Computed values

[r2SCAN+rVV10] C₄H₄N₂O₃ in P2₁/c: nearest neighbours (H–N) = 1.02 Å, nearest neighbours (C–H) = 1.09 Å, nearest neighbours (C–O) = 1.22 Å
[r²SCAN] Y₃Ag₂ intermetallic in P4/mmm: nearest neighbours (Y–Ag) = 3.12 Å, nearest neighbours (Y–Y) = 3.62 Å
[r²SCAN] Ta₂W intermetallic in I4/mmm: nearest neighbours (Ta–W) = 2.78 Å
[r²SCAN] Sr₂Mg₃Au₂ intermetallic in C2/m: nearest neighbours (Mg–Au) = 2.81 Å, nearest neighbours (Sr–Au) = 3.27 Å
[r²SCAN] BaMgCoGa₂ intermetallic in P4/mmm: nearest neighbours (Co–Ga) = 2.35 Å, nearest neighbours (Mg–Co) = 2.46 Å, nearest neighbours (Ba–Mg) = 3.32 Å
[r²SCAN] strontium palladium zinc silicide (Sr₂PdZn₄Si₃) in P-4m2: nearest neighbours (Zn–Si) = 2.47 Å, nearest neighbours (Pd–Zn) = 2.53 Å, nearest neighbours (Sr–Si) = 3.25 Å
[r²SCAN] K₂Se₂O₅ in P1: nearest neighbours (Se–O) = 1.65 Å, nearest neighbours (K–O) = 2.61 Å
[r2SCAN+rVV10] cesium copper niobium sulfide (Cs₂CuNbS₄) in Fddd: nearest neighbours (Nb–S) = 2.29 Å, nearest neighbours (Cu–S) = 2.32 Å, nearest neighbours (Cs–S) = 3.57 Å
[r²SCAN] strontium platinum silicide (Sr₃Pt₄Si₄) in Immm: nearest neighbours (Si–Si) = 2.37 Å, nearest neighbours (Pt–Si) = 2.43 Å, nearest neighbours (Sr–Si) = 3.22 Å, nearest neighbours (Sr–Pt) = 3.25 Å
[r²SCAN] Ta₂NbRuPt₂ intermetallic in Pmma: nearest neighbours (Ta–Ru) = 2.67 Å, nearest neighbours (Nb–Ru) = 2.79 Å, nearest neighbours (Ta–Pt) = 2.82 Å
[r²SCAN] BaLaPt10 in Pmmm: nearest neighbours (Pt–Pt) = 2.67 Å, nearest neighbours (La–Pt) = 3.12 Å, nearest neighbours (Ba–Pt) = 3.20 Å
[r²SCAN] YbMgAu intermetallic in Pnma: nearest neighbours (Mg–Au) = 2.81 Å, nearest neighbours (Yb–Au) = 3.07 Å
[r²SCAN] lanthanum zinc aluminum silicide (La₂Zn₄Al₃Si) in P-4m2: nearest neighbours (Zn–Al) = 2.51 Å, nearest neighbours (Zn–Si) = 2.57 Å, nearest neighbours (La–Zn) = 3.28 Å
[r²SCAN] Sr2AcRuO6 in P21/c: nearest neighbours (Ru–O) = 1.96 Å, nearest neighbours (Ac–O) = 2.43 Å, nearest neighbours (Sr–O) = 2.51 Å
[r²SCAN] Ti₂FeCo₂IrAl₂ in P-4m2: nearest neighbours (Ti–Co) = 2.51 Å, nearest neighbours (Ti–Fe) = 2.51 Å, nearest neighbours (Co–Al) = 2.53 Å, nearest neighbours (Fe–Al) = 2.53 Å, nearest neighbours (Ir–Al) = 2.57 Å
[r2SCAN+rVV10] potassium thallium cerium sulfide (K₃TlCe₂S₆) in C2/m: nearest neighbours (Ce–S) = 2.57 Å, nearest neighbours (K–S) = 3.06 Å, nearest neighbours (Tl–S) = 3.08 Å
[r²SCAN] Sr2CaYS4 in P2/m: nearest neighbours (Y–S) = 2.80 Å, nearest neighbours (Ca–S) = 2.85 Å, nearest neighbours (Sr–S) = 2.96 Å
[r²SCAN] Li2CaPaF8 in I-4: nearest neighbours (Li–F) = 1.88 Å, nearest neighbours (Pa–F) = 2.28 Å, nearest neighbours (Ca–F) = 2.33 Å
[r2SCAN+rVV10] Sr2PdSi in R3m: nearest neighbours (Pd–Si) = 2.48 Å, nearest neighbours (Sr–Pd) = 3.21 Å, nearest neighbours (Sr–Si) = 3.21 Å
[r2SCAN+rVV10] CsVH2Cl8 in C2/m: nearest neighbours (H–Cl) = 1.32 Å, nearest neighbours (V–Cl) = 2.26 Å, nearest neighbours (Cs–Cl) = 3.41 Å
[r²SCAN] PdZnIn in I4/mmm: nearest neighbours (Pd–Zn) = 2.64 Å, nearest neighbours (Pd–In) = 2.82 Å
[r²SCAN] SrTe₂F₁₁ in Ibam: nearest neighbours (Te–F) = 1.87 Å, nearest neighbours (Sr–F) = 2.49 Å
[r²SCAN] Ti₂SiSb₃ in P-4m2: nearest neighbours (Si–Sb) = 2.69 Å, nearest neighbours (Ti–Sb) = 2.81 Å, nearest neighbours (Ti–Si) = 2.81 Å
[r2SCAN+rVV10] cesium rubidium sodium arsenide (CsRbNaAs) in P6₃mc: nearest neighbours (Na–As) = 3.12 Å, nearest neighbours (Rb–Na) = 3.61 Å, nearest neighbours (Cs–As) = 3.69 Å